DFT results

We ran ωB97X-D3(BJ) on gaseous GaMe3(OH2)⁺ (doublet, cation of: aquatrimethylgallium) and found that its maximum C–Ga–O valence angle is 101 degrees.